Calculated properties

Ru6Pt (R-3m), (11-20) surface, 5.4 Å film by hybrid DFT (HSE06) → density of states within about 0.2 eV of the Fermi level 0.891 states/eV per atom
hexagonal Sn2In3RhLa3(10-10) slab (P-62m), 19.9-Å-thick slab by rev-vdW-DF2 → density of states within about 0.2 eV of the Fermi level 0.506 states/eV per atom
trigonal ZrHfSbAs(11-20) slab (P-3m1), 9.7-Å-thick slab by DFT (r2SCAN) → density of states within about 0.2 eV of the Fermi level 0.449 states/eV per atom
tetragonal AlAu(0 0 1) slab (P4/nmm), 5.3-Å-thick slab by DFT-PBEsol (remark: doubtful) → density of states within about 0.2 eV of the Fermi level 0.308 states/eV per atom
InZnY2, (110) film, thickness ≈ 10 Å, Sn substituted for the outermost In by hybrid DFT (HSE06) → density of states within about 0.2 eV of the Fermi level 0.370 states/eV per atom
cubic ZnCuRhHf (F-43m) by DFT (LDA) → density of states within about 0.2 eV of the Fermi level 0.670 states/eV per atom, mean Fermi velocity 4.565 10⁵ m/s
tetragonal Pd3ZrSc2(1 1 0) slab (P4/mmm), 9.1-Å-thick slab by optB88-vdW → density of states within about 0.2 eV of the Fermi level 0.892 states/eV per atom
Ti4VGe3 (I4/mcm), (101) surface, 8.8 Å film by DFT (r2SCAN) → density of states within about 0.2 eV of the Fermi level 0.955 states/eV per atom
PtRu3GeSi3, (110) film, with a thickness of about 11 Å by hybrid DFT (HSE06) → density of states within about 0.2 eV of the Fermi level 0.221 states/eV per atom
tetragonal ZnRh2Ir(1 0 0) slab (I-4m2), 3.8-Å-thick slab by rev-vdW-DF2 → density of states within about 0.2 eV of the Fermi level 1.178 states/eV per atom
tetragonal AlCu4Sc5 (P4/mmm) by DFT (r2SCAN) → density of states within about 0.2 eV of the Fermi level 0.634 states/eV per atom
tetragonal Zr5C2N3 (I4/mmm) by DFT-PBEsol → density of states within about 0.2 eV of the Fermi level 0.270 states/eV per atom, shear modulus (Hill average) 181.0 GPa, Young's modulus (Hill average) 439.4 GPa, elastic constant C11 489.3 GPa, elastic constant C12 171.1 GPa, elastic constant C13 104.7 GPa
hexagonal Ti4SiC2As(11-20) slab (P-6m2), 6.2-Å-thick slab by DFT (r2SCAN) → density of states within about 0.2 eV of the Fermi level 0.533 states/eV per atom
tetragonal Ga2AuPdCa(1 0 0) slab (P4/nmm), 4.2-Å-thick slab by DFT (r2SCAN) (remark: doubtful) → density of states within about 0.2 eV of the Fermi level 0.316 states/eV per atom
orthorhombic ordered LaGa0.5Al2.5(0 1 0) slab (Amm2), 6.6-Å-thick slab by r²SCAN+SOC → density of states within about 0.2 eV of the Fermi level 0.774 states/eV per atom
Mg4CuZn, (100) film, about 13 Å thick, with Cd for the outermost Mg by DFT (r2SCAN) → density of states within about 0.2 eV of the Fermi level 0.351 states/eV per atom
Pd5AgZn4 (P4/mmm), (101) surface, 11.4 Å film by DFT-PBEsol → density of states within about 0.2 eV of the Fermi level 0.300 states/eV per atom
Mg2CuAl (P4mm), (110) surface, 8.5 Å film by r²SCAN+rVV10 → density of states within about 0.2 eV of the Fermi level 0.418 states/eV per atom
ZnRhMg, (001) film, film thickness ~14 Å, plane indexed on the ordered lattice, In replacing the outermost Mg atoms by mBEEF → density of states within about 0.2 eV of the Fermi level 0.444 states/eV per atom
Mg5In2Ga (I4/mmm), (100) surface, 4.5 Å film by optB88-vdW → density of states within about 0.2 eV of the Fermi level 0.524 states/eV per atom
Au5Cu, (010) film, about 8 Å thick ({11-20} on the underlying hexagonal axes), with Li for the outermost Au by optPBE-vdW → density of states within about 0.2 eV of the Fermi level 0.354 states/eV per atom
monoclinic CoRuSi2 (P2_1) by DFT (LDA) → density of states within about 0.2 eV of the Fermi level 0.791 states/eV per atom, largest spin moment on one atom 0.000 μB
tetragonal AlZn3La(1 0 0) slab (I4mm), 8.6-Å-thick slab by DFT (r2SCAN) → density of states within about 0.2 eV of the Fermi level 0.524 states/eV per atom
Y3PdAl3Si2, (10-10) film, about 12 Å thick (on the ordered crystal's own axes) by DFT (r2SCAN) → density of states within about 0.2 eV of the Fermi level 0.251 states/eV per atom
orthorhombic InMg2Ba6(1 0 0) slab (Fmmm), 6.1-Å-thick slab by SG4 → density of states within about 0.2 eV of the Fermi level 1.151 states/eV per atom
tetragonal ScMg4Se5(1 0 0) slab (I4/mmm), 7.7-Å-thick slab by rev-vdW-DF2 → density of states within about 0.2 eV of the Fermi level 0.445 states/eV per atom
hexagonal AlAuHf(11-20) slab (P6_3/mmc), 6.7-Å-thick slab by DFT-PBEsol → density of states within about 0.2 eV of the Fermi level 0.881 states/eV per atom
tetragonal CuMoTi(1 0 0) slab (P4/nmm), 7.8-Å-thick slab by OFR2 → density of states within about 0.2 eV of the Fermi level 0.978 states/eV per atom
hexagonal CuMg5(10-10) slab (P-62m), 13.8-Å-thick slab by hybrid DFT (HSE06) (remark: doubtful) → density of states within about 0.2 eV of the Fermi level 0.360 states/eV per atom
CuZr6As2, (10-10) film, film thickness ~13 Å, plane indexed on the ordered lattice, Nb replacing the outermost Zr atoms by hybrid DFT (HSE06) → density of states within about 0.2 eV of the Fermi level 0.498 states/eV per atom, spin polarisation near the Fermi level 2.35 %, largest spin moment on one atom 1.126 μB
tetragonal CuPd2Hf (P4/mmm) by DFT (r2SCAN) → density of states within about 0.2 eV of the Fermi level 0.290 states/eV per atom, mean Fermi velocity 6.739 10⁵ m/s
orthorhombic Sn2InPd2RhY3 (Amm2) by hybrid DFT (HSE06) → density of states within about 0.2 eV of the Fermi level 0.377 states/eV per atom